r2SCAN predicts that substitutional fluorine on the oxygen site in cubic Sc2O3 (Ia-3, cubic) (in the q = -1 charge state) (remark: such values missed their lab check, which had only other elements) has a Sc 2p EB(defective) − EB(pristine) in the initial-state picture for an atom 5.2 Å from the defect centre of -0.86 eV and a Sc 2p EB(defective) − EB(pristine) in the initial-state picture for an atom 5.5 Å from the defect centre of -0.70 eV.